Simulation summary

Compound, Symmetry, Theory, Bulk modulus [GPa]
Ti₂RhSn, P4/mmm, r²SCAN, 150
Y₃Pd₂Al₄, C2/m, r²SCAN, 86
InCrO4, Cmcm, r2SCAN+U, 82
ScPt₂Sn, P6₃/mmc, r²SCAN, 159
Sm₂SiO₄Te, Pbcm, r²SCAN, 120
LaYSn₆, P4/mmm, r²SCAN, 61
AgFe(CO₃)₂, R-3, r2SCAN+U, 87
La2CoInSn, P4/mmm, r²SCAN, 61